Calculated properties

Task: estimate the rev-vdW-DF2 result for the band of the Si-O stretch of O bonded to Ge and Si (mixed with the bend of OH bonded to Ge; Ge-O stretch of O bonded to Ge and Si; 2 modes per cell) at the reacting site before the step Ge-O-H* + HfCl4 → Ge-O-HfCl3* + HCl (earlier: GeCl4 binds at O-H and loses Cl as HCl, then H2O replaces the grafted group's Cl with OH, releasing HCl (three times)) on α-cristobalite SiO2(101) with 4.9 single silanols per nm² (1.6 nm² cell) (remark: such values missed their lab check in r2SCAN+rVV10).
Answer: mean harmonic wavenumber weighted by IR intensity 1096 cm^-1